| Crystal | Symmetry | Functional | Result |
|---|---|---|---|
| barium bismuth rhodium oxide Ba2BiRhO6 | #225 | r2SCAN meta-GGA | maximum on-site magnetic moment 0.93 Bohr magnetons; magnetization 0.15 T; abs(P(EF)) 92 %; ferromagnetic stabilization energy relative to the lowest competing magnetic order 17.4 meV per magnetic atom |
| BeB2S4 | #84 | r²SCAN, of the electrons alone | n 1.807; refractive index anisotropy (Δn) 0.244 |
| Ta3SnH2 | R32 | r2SCAN meta-GGA | theoretical density 13.95 g cm⁻³; formation energy with respect to competing phases 86 meV per atom; cohesive energy of the solid 5.39 eV atom⁻¹; total DOS at the Fermi energy 0.30 per eV per atom |
| Ni-Cd compound NiCd | #123 | r2SCAN meta-GGA | heat of formation 0.08 eV atom⁻¹ |
| Y2SiO4Se | #57 | HSE06 hybrid DFT | average volume per atom 14.0 A^3/atom |
| Li-Au-Sn compound Li2AuSn | #216 | DFT (PBEsol) | electrical resistivity of a square nanowire 8 nm wide at 300 K 23.4 μΩ·cm |
| BeBr2 | Ibam | r²SCAN+rVV10, averaged at 300 K | direction-averaged hole mass 3.16 m_e |
| lead protactinium zirconium oxide PbPa2ZrO8 | #82 | HSE06 hybrid DFT | calculated smallest valence-to-conduction band separation at the same k-point 2.75 eV |